LaAuGaAl₂ in Imm2, (100) slab, 8.6-Å-thick slab
functional: HSE06
calculated band gap: 0.00 eV